Within PBEsol+SOC, Ru2N (R-3m) (at 8 gigapascals) is found to have a N(E) within ~0.2 eV of E_F of 1.022 states/eV per atom and a mean Fermi velocity ⟨v_F⟩ of 4.396 10⁵ m/s.
Ti2WIn (P4/mmm) was studied in PBEsol, where its θ_D from elastic constants equals 350.3 K.
FePb3SeTe3 (R3m) was studied in PBEsol (remark: not the ground state), where its E_f equals -0.17 eV per atom.
Within B1WC, HfSnO4 (Cmmm) (1:1 superlattice) is found to have a calculated electronic band gap of 3.84 eV.
AgScS2 (P-4m2) was studied in PBEsol, where its average electron effective mass equals 1.54 m₀.
InAl4Sb5 (I-4) was studied in r²SCAN (remark: without LO-TO splitting), where its highest optical phonon frequency at Γ equals 312 cm-1.
In4Al2NSbAs4 (Pm) was studied in r²SCAN, where its crystallographic density D_x equals 5.245 g/cm³, its average nearest-neighbor distance ⟨d_NN⟩ equals 2.427 Å, its length of lattice vector a equals 7.188 Å, its b-axis lattice constant equals 4.107 Å, its cell length c equals 10.17 Å and its β (conventional cell) equals 90.10 deg.
Within PBEsol, Fr2K3Cl5 (C2/m) is found to have a bulk elastic modulus of 15 GPa.
Within DD-r2SCANH, Fr2NaGaCl5F (I4mm) (+1.8% shear strain between [110] and [001]) is found to have a calculated minimum vertical band gap of 6.400 eV.
CoNi3Ga4Ge4 (I-42m) was studied in r²SCAN, where its length of lattice vector a equals 5.625 Å, its cell length c equals 10.88 Å, its crystallographic density D_x equals 7.757 g/cm³, its average nearest-neighbor distance ⟨d_NN⟩ equals 2.460 Å, its distance from nickel to the closest atom in its first coordination shell equals 2.459 Å and its d_max from Ni to its first coordination shell equals 2.812 Å.
Ca2CoO3 (P-3m1) (at the lattice parameters of Ca2MnO3) was studied in TASK, where its total magnetic moment per atom equals 0.50 μB per atom.
Ca2MgSe3 (Immm) was studied in r²SCAN, where its calculated electronic band gap equals 2.76 eV.